Crystal, Space group, System, Theory, Remark, Work function Φ [eV]
orthorhombic NiNb5, Cmmm, "(100) face, 9.1 Å thin film", vdW-DF3-opt2, -, 4.6
Ra2LuMoO6, Fm-3m, "(110) surface, 8.9 Å film", HISS, -, 2.7
tetragonal Cu2DySi2, I4/mmm, "(100) face, 5.9 Å thin film", DFT-PBEsol, -, 4.2
orthorhombic InAu5Pd6, Immm, "(001) face, 18.7 Å thin film", DFT-PBEsol, -, 5.3
rhombohedral Al4Co3, R-3m, "(0001) face, 12.8 Å thin film", DFT-PBEsol, -, 4.5
tetragonal BiSn2Ga2, I4/mmm, "(101) face, 3.8 Å thin film", DFT (LDA), -, 4.4
tetragonal CuPt4, I4/m, "(110) face, 8.6 Å thin film", DFT-HSE06, -, 5.5
beta-HCoO2, -, "(10-10) face, 5.8 Å thin film", DFT-HSE06, doubtful, 6.5